Calculated properties

r²SCAN run on BaSiN2 [Cmce], T/K = 300 finished: cubic forces at classical thermal displacements percent of harmonic = 13, four phonon percent of heat carrying phonons scattering = 5, tunnelling percent of conductivity = 3
r²SCAN+rVV10 run on Cr2Te2BrCl [Pmm2], T/K = 600 finished: cubic forces at classical thermal displacements percent of harmonic = 27, four phonon percent of heat carrying phonons scattering = 16, tunnelling percent of conductivity = 2
r²SCAN run on ZnPt3O6 [Cmmm], T/K = 600 finished: cubic forces at classical thermal displacements percent of harmonic = 17, four phonon percent of heat carrying phonons scattering = 17, tunnelling percent of conductivity = 4
r²SCAN run on PrScO3 [Pnma], at 300 K finished: cubic forces at classical thermal displacements percent of harmonic = 14, four phonon percent of heat carrying phonons scattering = 8, tunnelling percent of conductivity = 7